When a Si dangling bond (backed by two Ge and one O) near the interface of HfO2/SiO2 on Si0.75Ge0.25(001) strained to Si (0.4 Å into the Si0.75Ge0.25 from interface 4, the lower (001) face of Si0.75Ge0.25 against SiO2, total charge -1, reaction: Si-H + H in a bond of the channel → bare Si + H2) is calculated with HSE06 + transition-state theory with a kT/h prefactor (remark: one path at one site in one model; the bonds that change differ from those named; this method missed its lab check), the lg(kf/s⁻¹), ZPE-corrected, at 125 °C is -4.7 and the lg(kf/s⁻¹), ZPE-corrected, at 400 °C is 2.7. When the gas-phase dissociation BO(OH)⁺ → BO⁺ + OH is calculated with ωB97M-V//ωB97X-D3(BJ) (remark: not checked against measurements), the dissociation energy (T = 0 K) is 7.34 eV. When a N_O center in rutile germania (P42/mnm) (uncharged defect with 1 unpaired spin, mean over directions) is calculated with HSE06 (partly with r2SCAN force constants) + T-matrix and Boltzmann transport (remark: the same calculation in r2SCAN missed its lab check; leaves out scattering by the defect's spin or reorientation), the 300 K lattice thermal conductivity at a defect density of 1E17 cm-3 is 52.5 W m-1 K-1, the kL (300 K, defect conc. 1e18 cm⁻³) is 52.4 W m-1 K-1, the κ_lat(300 K) at a defect concentration of 1×10¹⁹ cm⁻³ is 52.3 W m-1 K-1, the lattice contribution to the thermal conductivity at 300 K with 1 × 10²⁰ defects per cm³ is 51.2 W m-1 K-1 and the lattice thermal conductivity (LTC) with 1 × 10^21 defects/cm^3 at T = 300 K is 43.8 W m-1 K-1. When the gas-phase dissociation Ni(CO)2(NCMe) → Ni(CO)2 + MeCN (NCMe: acetonitrile) is calculated with B2GP-PLYP-D3(BJ)//ωB97X-D3(BJ) (remark: not checked against measurements), the bond dissociation energy at 0 K is 1.35 eV. When a C atom (bonded to 3 H and C) of intact adsorbed acetic acid on distorted form of the adsorbate-free c-TaN(100) surface (adsorbate coverage of 0.65 per nm²) is calculated with PBEsol ΔSCF on r2SCAN+rVV10 geometries (remark: not checked against measurements; the thin slab distorts; the surface is metastable, as it has a lower form; the slab is probably too thin, so it may be 0.4 eV off; at best metastable, as a reacted form is lower), the binding-energy shift ΔEB of the C 1s level from that of C bound to 3 H and one C in gaseous AcOH after addition of the adsorbate-free surface's work function φ is -2.30 eV. We ran RPBE//rev-vdW-DF2 on the reaction Al(N(CH3)2)2* + TiCpCl3* → Al(N(CH3)2)2Cl* + TiCpCl2* on Al-terminated Al3Ti(110) (remark: this method puts whole depositions too far uphill) and found that its reaction energy at infinite separation of the adsorbed species is -0.59 eV. When the reaction N(surface) + 3 HCl(g) → 3 Cl(surface) + NH3(g) on chlorine-modified β-Si3N4(10-10), obtained from the clean surface by replacing 1.5 N/nm² with 3 Cl apiece (1.32 nm² surface cell) is calculated with (RPA+rSE)@PBEsol//r2SCAN+rVV10 (remark: not checked against measurements; a rebuilt layer, which a real surface needn't reach), the mean reaction energy between zero coverage and this coverage is -5.41 eV. When the reaction Y-O + H2O → Y-OH + H-O of one molecule with one Y-O bond in a-Y2Si2O7 (site: one bond selected for low TS energy, length: 2.39 Å, attacked Y neighbours: 8 O, leaving O neighbours: 1 Si + 2 Y, angles to the bond at O: 92°, 112°) is calculated with PBE0-D3(BJ) on r2SCAN+rVV10 geometries (remark: a learned potential made the glass), the calculated gamma-point energy gap of the simulation cell before exposure to the molecule is 6.63 eV. We ran ωB97M-V//ωB97X-D3(BJ) on GeH3⁺ formation via neutral loss of OH from GeH3(OH)⁺ in the gas phase (remark: not checked against measurements) and found that its dissociation energy (T = 0 K) is 1.48 eV. When the gas-phase reaction MoO2Cl2 + C6H5OH → MoO2(OC6H5)Cl + HCl (second reactant: a molecular model of a phenolic hydroxyl; surface modeled: an oxidised carbon mask, or a resist) is calculated with ωB97X-D3(BJ), the Δ‡S at 298 K and 1 bar (singlet PES, referenced to separated reactants) is -173.8 J/(mol K) and the zero-point vibrational energy contribution to the enthalpy of activation from separated reactants along the singlet path is -11.7 kJ mol⁻¹. When tricarbonyl(trimethylenemethane)ruthenium adsorbed on a full inhibitor layer of bis(dimethylamino)dimethylsilane (bound by SiMe2(NMe2)2 + H* → SiC4H12N* + C2H7N; 1.4 per nm²), less one molecule per cell, on Cu2O(100) with bridging OH at an areal density of 5.6/nm², standing in for copper's native oxide (1.43 nm² supercell) is calculated with transition-state theory on r2SCAN+rVV10 (remark: not checked against measurements; with estimated vibrations), the Arrhenius activation energy of molecular desorption at 250 °C is 0.67 eV, the log10 of the pre-exponential factor for molecular desorption in s⁻¹ at 250 °C is 17.6, the log10 of the molecular desorption rate constant in s⁻¹ at 150 °C is 9.6, the log10 of the molecular desorption rate constant in s⁻¹ at 250 °C is 11.1 and the log10 of the molecular desorption rate constant in s⁻¹ at 350 °C is 12.2. When the gas-phase reaction RhCp(CO)(CNMe) → RhCp(CNMe) + CO (CNMe: methyl isocyanide) is calculated with ωB97M(2)//PBE0-D3(BJ) (remark: not checked against measurements; a ground state's spin is unsure), the enthalpy of bond dissociation at 298 K is 253.9 kJ mol⁻¹. When a B_i center in monoclinic hafnia (P21/c) (total spin moment of 1 μB in the 0 charge state and 0 μB in the -1 charge state) is calculated with HISS (remark: one charge is never the lowest (negative U); one vibration describes it poorly; such barriers missed their lab check, and real ones can be far lower), the classical thermal barrier for electron capture from the 1D configuration-coordinate model, starting charge state 0 is 0.03 eV and the electron capture barrier from Marcus theory (initial charge state 0) is 0.02 eV. We ran LC-ωPBE-D3(BJ)/SMD//B3LYP-D4 on aqueous Ge-Si scission with HF2⁻ as the etching species (GeH(SiH3)F-SiH3 cluster for SiGe) (3 additional explicit water molecules, 1 M etchant, associative mechanism) (remark: this method missed its lab check) and found that its Gibbs free energy of association of the separated reactants into the reactant complex at 25 °C is 24.0 kJ mol⁻¹, its ΔG‡(TS1) vs. separated reactants (Ge–F formation, 25 °C) is 39.8 kJ mol⁻¹, its ΔG of the first intermediate (adduct) vs. separated reactants at 25 °C is 20.6 kJ mol⁻¹, its G_rel of intermediate 2 after bond scission and attachment of a new group to the center (25 °C, reference: separated reactants) is 153.7 kJ mol⁻¹, its free energy of TS3 with respect to the isolated reactants at 25 °C for Ge–F bond formation with 2 hydrogen transfers is 157.6 kJ mol⁻¹ and its G_rel of the product complex (25 °C, reference: infinitely separated reactants) is -6.3 kJ mol⁻¹. When C on O's site next to Si on Zr's site in monoclinic ZrO2 (P21/c) (charge +4, at a 3-fold site of O, C1 symmetry, local vibrational mode: the 3rd highest of 3) is calculated with RPBE at r2SCAN's lattice (remark: its lab check passed, but had no case like this), the harm. freq. is 848 cm⁻¹. When the gas-phase dissociative ionization e⁻ + ZnCpCl → ZnCp⁺ + Cl + 2 e⁻ is calculated with r2SCAN-D4//ωB97X-D3(BJ) (remark: not checked against measurements), the thermodynamic threshold energy at 0 K is 12.07 eV. We ran r2SCAN+rVV10 on the reaction Ge2H6(g) → GeH3* + GeH3* (dissociative adsorption; GeH3 goes to the Si atom and GeH3 to the Ge atom) at the two atoms of one dimer (bare Si and bare Ge) on 2×1-reconstructed Si(001), otherwise H-terminated (2.36 nm² surface cell) and found that its d(Ge–Si) at the TS (bond formed) is 2.94 angstrom, its TS distance between the two Ge atoms that become bonded is 2.75 angstrom, its R(Ge-Ge) in the transition-state geometry, bond broken is 2.65 angstrom and its lower bound on ν_imag at the transition state is 222 cm⁻¹. We ran r2SCAN+rVV10 on the reaction ethanedithiol → C2H5S2* + H* (by S-H scission; ethanedithiol = 1,2-ethanedithiol) on bare tungsten(110) (1.13 nm² supercell) and found that its S–H separation at the saddle point for the bond that breaks is 1.52 angstrom and its TS imaginary frequency (lower bound) is 1023 cm⁻¹. We ran RPBE on Al substituting for Co at the coincidence interface of Si-terminated CoSi2(111) with N-terminated WC-type TaN(0001) (1 solute per 0.86 nm², 7:12 surface unit cell match, twist angle 10.9°, TaN strain -2.2% and -2.2%) (remark: the same calculation in r2SCAN missed its lab check; an idealized interface, with no sites tried inside the TaN; a lower structure may exist; the clean interface may be only metastable; the conductor would break within itself first; the fracture surfaces are metastable) and found that its change in ideal work of separation per segregant atom, Rice-Wang thermodynamic model, segregant on the CoSi2 fracture surface (negative if embrittling) is 0.56 eV. When the gas-phase silylation Rh(C2H4)2Cp + SiH4 → Rh(C2H4)2(SiH3) + CpH is calculated with ωB97X-D3(BJ), the S(TS) − ΣS(isolated starting reactants) at 298 K and 1 bar for step 1 of 2 on the singlet path is -149.4 J/(mol K) and the ΔZPVE (TS minus isolated reactants, singlet PES, step 1 of 2) is 3.3 kJ mol⁻¹. We ran scalar-relativistic r2SCAN on a two-atom system of uncharged N and Cr in free space (energetically lowest electronic state obtained) and found that its energy of the HOMO with the atoms 0.35 Å apart is -2.89 eV, its energy of the HOMO with the atoms 0.4 Å apart is -2.92 eV, its energy of the HOMO with the atoms 0.45 Å apart is -2.93 eV, its energy of the HOMO with the atoms 0.5 Å apart is -2.95 eV, its energy of the HOMO with the atoms 0.6 Å apart is -3.07 eV and its energy of the HOMO with the atoms 0.7 Å apart is -3.04 eV. When the aqueous conversion of [Y(H2PO4)(H2O)7]²⁺ (square antiprismatic, singlet, ligand bound by 1 phosphoryl O, protonated at phosphoryl O ×2) to [Y(H2PO4)(H2O)8]²⁺ (tricapped trigonal prismatic, singlet, ligand bound by 1 phosphoryl O, protonated at phosphoryl O ×2) (balanced by liquid water; ligand, in any protonation state: phosphate) is calculated with ωB97M-V/SMD//B3LYP-D4 with no outer waters (remark: not checked against measurements), the change in standard Gibbs free energy at 25 °C is 11.7 kJ mol⁻¹. We ran r2SCAN+rVV10 on Y- and Ta-codoped o-Hf0.5Zr0.5O2 (Pca2₁), Y at 6.25% and Ta at 6.25% of the cation sublattice (zero stress, single Hf14Zr14Y2Ta2O64 SQS, homogeneous polarization switching via Pbcm, O ions crossing the cation planes) (remark: this method missed its lab check; real films switch at far lower fields) and found that its forward intrinsic coercive field (maximum-slope estimate from the switching path) is 15.8 MV/cm and its backward intrinsic coercive field (maximum-slope estimate from the switching path) is 15.8 MV/cm. We ran r2SCAN ΔSCF on r2SCAN+rVV10 geometries on a W atom (in C5O5W; bonded to 5 C, and to 3 Ru of the surface) of reacted W(CO)6 (split into C5O5W (on Ru) and CO (on Ru)) on O-precovered Ru(0001) (0.25 ML, hcp sites, 2×2) (adsorbate coverage of 0.99 per nm²) (remark: its lab check passed, but had no case like this; its calibration, in a metal, may not carry over; other products may be lower; less sure for a transition metal in a compound) and found that its EB(W 4f7/2) (EF = 0, calibrated to one experimental line) is 31.06 eV.